First-principles data

crystal; symmetry; case; method; remark; result; observed
Be₃C₂Ge; P6₃/mmc; -; PET-OMat-S (machine-learned potential); -; lowest zone-center optical phonon frequency (negative if imaginary) -279.5 1/cm; -
Ba₂ZrHfO₆; P4/mmm; -; PBEsol; -; "D_calc 7.337 g/cm³; ⟨dNN⟩ 2.254 angstrom; unit-cell parameter a 5.896 angstrom; c-axis lattice parameter 4.169 angstrom; ⟨dNN⟩ (Hf site, 5-fold coordination) 2.079 angstrom"; -
PbZrO₃; Pm3̄m; cell parameters taken from PbTiO₃; PET-MAD-S 1.6 (machine-learned potential); -; B0 317 GPa; unstrained PbZrO3 (orthorhombic perovskite, Pbam): bulk modulus 154 GPa
Ga₂PAs; Pmn2₁; biaxial ε∥ = -2%, (001) plane; PET-OMat-S (machine-learned potential); -; cell volume per atom 21.8 Å3/atom; -
CdSn₂ZnO₄; Pmm2; under 3 GPa; r2SCAN+D3(BJ); -; "unit-cell parameter a 5.394 angstrom; b-axis lattice constant 5.460 angstrom; c-axis lattice parameter 4.168 angstrom; D_calc 6.482 g/cm³; ⟨dNN⟩ 2.067 angstrom; shortest Sn nearest-neighbour distance 2.162 angstrom"; -
Y₃ScO₆; R3̄; -; PBEsol; -; cell volume per atom 13.9 Å3/atom; -
TiSiN₂O; Cc; biaxial ε∥ = -1.2%, (001) plane; PBEsol; -; cell volume per atom 13.9 Å3/atom; -
Sn₃Ge₅; Pm; under 2 GPa; GFN1-xTB (tight binding); -; cell volume per atom 26.3 Å3/atom; -
SnC₃; P4̄m2; -; BLYP; -; cell volume per atom 11.2 Å3/atom; -
rock-salt HfC; -; applied [001]–[110] shear of +1.12%; LDA; -; "⟨dNN⟩ 2.289 angstrom; shortest Hf nearest-neighbour distance 2.289 angstrom; largest Hf–ligand distance in the first coordination shell 2.289 angstrom"; -
Au₂ZnSnSe₄; Aem2; -; LDA; doubtful: it includes the strain energy of another functional's geometry; energy relative to the ordered I4̄ structure 47.64 meV atom⁻¹; -
Ga₂AlAs₃; Imm2; biaxial ε∥ = +1.6%, (001) plane; PBE+D3(BJ); -; calculated E_gap 0.63 eV; -
AuScBr₄; C2/m; -; LDA; doubtful; electron effective mass m* 0.91 m₀; -
wurtzite SiGe; P63mc; -1.2% biaxial strain in the (11-20) plane; PBEsol; -; perpendicular strain ε⊥ along the (112̄0) normal 0.600 %; -
CuCdZnO₃; Imm2; -; PBE; doubtful; "electronic DOS in a window of about ±0.2 eV centered on the Fermi energy 0.116 states/eV per atom; electron spin polarization in an energy window around EF -56.07 %"; -
Ag2In2Si; Cm; at 4 GPa; PBEsol; -; "largest In–ligand distance in the first coordination shell 3.101 angstrom; volume change -5.934 %"; -